According to PBEsol ΔSCF on r²SCAN+rVV10 geometries, a surface O atom (bonded to Ga, and to Ta of the adsorbate; 0.4 Å above the adsorbate-free surface's top heavy atom) beside intact adsorbed Ta(NMe2)5 on clean amorphous InGaZnO4 surface (surface coverage 0.86 nm⁻²) (remark: its lab check passed, but had no case like this; one small patch, and a learned potential made the glass; partly dissociated, with a bond stretched by over 18%; at best metastable, as a reacted form is lower; a bond of the surface opens) has a core-level O 1s binding energy (from the vacuum level of the adsorbate-free surface, calibrated to one measured line) of 535.97 eV and a core-level O 1s binding-energy shift (relative to the substrate's own line) of -0.11 eV.

According to PBEsol ΔSCF on r²SCAN+rVV10 geometries, an O atom (in a molecule with no bond to the surface; bonded to H and C; donating an H bond to O) of intact adsorbed CF3COOH on a-SiO2 with CH3 bonded to surface Si at 4.1 groups/nm² (surface coverage 0.69 nm⁻²) (remark: its lab check passed, but had no case like this; one small patch, and a learned potential made the glass) has a core-level O 1s binding energy (from the vacuum level of the adsorbate-free surface, calibrated to one measured line) of 539.13 eV and a core-level O 1s binding-energy shift (relative to the substrate's own line) of 1.82 eV.

According to HSE06 ΔSCF on r²SCAN+rVV10 geometries, a surface O atom (bonded to 2 Hf, and to Hf of the adsorbate; 0.1 Å above the adsorbate-free surface's top heavy atom) beside intact adsorbed Hf(NEtMe)4 on clean (-111) face of HfO2 in the monoclinic phase (surface coverage 0.76 nm⁻²) (remark: its lab check passed, but had no case like this) has a core-level O 1s binding energy (from the vacuum level of the adsorbate-free surface, calibrated to one measured line) of 534.80 eV and a core-level O 1s binding-energy shift (relative to the substrate's own line) of -0.69 eV.

At the PBEsol ΔSCF on r²SCAN+rVV10 geometries level, an O atom (bonded to C, and to 2 Mo of the surface) of intact adsorbed CO2 on Mo(110)-(2×1)-O (θ = 1/2, 3-fold hollow sites) (surface coverage 0.89 nm⁻²) shows a core-level O 1s binding energy (from the Fermi level, calibrated to one measured line) of 531.36 eV.

According to PBEsol ΔSCF on r²SCAN+rVV10 geometries, a surface O atom (bonded to H and 2 Zn; accepting an H bond from O; 0.1 Å above the adsorbate-free surface's top heavy atom) beside the adsorbed product of the step O-H* + Zr(NMe2)4 → O-Zr(NMe2)3* + HNMe2 on hydroxylated wurtzite ZnO(0001) (5.6 bridging OH/nm²) (surface coverage 0.92 nm⁻²) (remark: its lab check passed, but had no case like this; the slab has an unscreened polarization field; the slab's own field lowers the top's lines by roughly 0.2 eV against the substrate's; the product may have lower forms) has a core-level O 1s binding energy (from the vacuum level of the adsorbate-free surface, calibrated to one measured line) of 534.74 eV and a core-level O 1s binding-energy shift (relative to the substrate's own line) of 1.21 eV.

At the PBEsol ΔSCF on r²SCAN+rVV10 geometries level, an O atom (in C10H14IrO4; bonded to C; accepting 2 H bonds from O) of the adsorbed product of the step O-H* + Ir(acac)3 → O-Ir(acac)2* + Hacac on hydroxylated alpha-phase Al2O3 (0001) with 15.3 × 10¹⁴ bridging OH groups per cm² (surface coverage 0.73 nm⁻²) (remark: its lab check passed, but had no case like this; the product may have lower forms) shows a core-level O 1s binding energy (from the vacuum level of the adsorbate-free surface, calibrated to one measured line) of 534.89 eV and a core-level O 1s binding-energy shift (relative to the substrate's own line) of 0.55 eV.

At the r²SCAN ΔSCF on r²SCAN+rVV10 geometries level, an O atom (in CH2O; bonded to C, and to Si of the surface; accepting an H bond from N) of reacted HCHO (turned into CH4NO (with NH2 from the slab, on Si)) on β-Si3N4(0001) slab terminated by 6.0 NH2 and 6.0 NH per square nanometer of surface (surface coverage 0.67 nm⁻²) (remark: its lab check passed, but had no case like this; other products may be lower) shows a core-level O 1s binding energy (from the vacuum level of the adsorbate-free surface, calibrated to one measured line) of 535.57 eV.

According to r²SCAN ΔSCF on r²SCAN+rVV10 geometries, an O atom (in C5H7O; bonded to C, and to Si of the surface) of reacted acetylacetone (enol) (split into C5H7O (on Si) and OH (on Si)) on clean Si(100)-p(2×2) surface with asymmetric dimers (surface coverage 0.85 nm⁻²) (remark: other products may be lower; less sure, as electrons probably drifted into a level that the hole pulls down) has a core-level O 1s binding energy (from the vacuum level of the adsorbate-free surface, calibrated to one measured line) of 537.77 eV.

According to r²SCAN ΔSCF on r²SCAN+rVV10 geometries, an O atom (bonded to H and C, and to Ru of the surface; donating an H bond to O) of intact adsorbed iPrOH on 0.25 ML O(hcp)/Ru(0001)-(2×2) (surface coverage 0.99 nm⁻²) has a core-level O 1s binding energy (from the Fermi level, calibrated to one measured line) of 532.94 eV.

At the RPBE ΔSCF on r²SCAN+rVV10 geometries level, an O atom (in C4CrO4; bonded to C; O-C 1.17 Å) of reacted Cr(CO)6 (split into C4CrO4 (on Ir) and 2 × CO (on Ir)) on bare Ir(111) (coverage 0.98 per nm²) (remark: its lab check passed, but had no case like this; other products may be lower) shows a core-level O 1s binding energy (from the Fermi level, calibrated to one measured line) of 530.75 eV.

At the RPBE ΔSCF on r²SCAN+rVV10 geometries level, an O atom (bonded to H and C, and to Al of the surface) of intact adsorbed EtOH on clean Al(111) surface (surface coverage 0.91 nm⁻²) (remark: its lab check passed, but had no case like this) shows a core-level O 1s binding energy (from the Fermi level, calibrated to one measured line) of 534.04 eV.

According to RPBE ΔSCF on r²SCAN+rVV10 geometries, an O atom (in C5O5W; bonded to C, and to 2 W of the surface) of the adsorbed product of the step W(CO)6 → W(CO)5* + CO* on clean W(110) surface (surface coverage 0.88 nm⁻²) (remark: its lab check passed, but had no case like this; the product may have lower forms) has a core-level O 1s binding energy (from the Fermi level, calibrated to one measured line) of 531.41 eV.

According to r²SCAN ΔSCF on r²SCAN+rVV10 geometries, a surface O atom (bonded to 2 Ti, and to Mo of the adsorbate; 0.3 Å above the adsorbate-free surface's top heavy atom) beside reacted MoOCl4 (split into Cl3MoO (on O and Ti) and Cl (on Ti)) on clean anatase TiO2(101) surface (surface coverage 0.86 nm⁻²) (remark: its lab check passed, but had no case like this; other products may be lower) has a core-level O 1s binding energy (from the vacuum level of the adsorbate-free surface, calibrated to one measured line) of 536.82 eV, a core-level O 1s binding-energy shift (relative to the substrate's own line) of 1.24 eV, an initial-state part of the O 1s shift (relative to the substrate's own line) of 1.21 eV and a final-state (screening) part of the O 1s shift (relative to the substrate's own line) of 0.03 eV.